First-principles data

According to PBEsol+DMFT, a (10-10) slab of Co8FeNi3 in P-31m, trigonal (7.4 Å slab) has a calculated band gap Eg of 0.00 eV. According to HISS, a (100) film of Ca2Cu2Ga (about 8 Å thick, with Mg for the outermost Ca) has a workfunction of 4.21 eV. At the r²SCAN level, nickel at the zinc position (site 1 of 2) in Cd3MgO6Zn2 in Cm, monoclinic (1 out of 4) shows a M_tot per cell of 2.042 Bohr magnetons and a largest local spin magnetic moment μ_spin of 1.634 Bohr magnetons. At the GGA-PBEsol level, a (10-10) slab of AuPd2Zn6 in P-62m, hexagonal (12.7 Å slab) shows a workfunction of 4.68 eV.